Formula & Space group & System & Theory & Energy of substitution [eV] \\
\hline
ThTl$_2$Au$_2$Te$_4$ & C2/m & Pb-for-Tl substitution (Pb$_{\mathrm{Tl}}$), 1 in 8 & PET-MAD-S 1.6 (machine-learned potential) & 0.36 \\